DFT results

We ran HSE06@PBE on the (001) surface of alpha-PbF2 (Pnma) (11.5 Å film) and found that its calculated E<sub>g</sub> (direct) is 5.864 eV. As measured, bulk PbF2 (cubic, Fm-3m) has a band gap of 5.0 eV.